DFT results

## β-SiC, Sr atom occupying a Si lattice site (SrSi)
r2SCAN results
remark: this charge state isn't settled
nearest-neighbor Sr-C distance (charge state +2): 2.32 angstrom
distance of the Sr atom from the lattice site, charge +2: 0.04 angstrom